Simulation summary

| Formula | System | Method | Remark | Gibbs free energy barrier at 25 °C (largest rise from the reactants or any preceding minimum) [kJ mol⁻¹] |
|---|---|---|---|---|
| oxidation reaction between H<sub>2</sub>O<sub>2</sub>(aq) and the silicon-carbon bond of Si(OSiH<sub>3</sub>)<sub>3</sub>-CH<sub>3</sub> (cluster representation of a low-permittivity organosilicate) | microsolvated by 3 additional waters, etchant at 1 mol L⁻¹, alternative to the lowest-energy path found, oxidation in a single step | r2SCAN-D4/SMD//B3LYP-D4 | this method missed its lab check | 123.5 |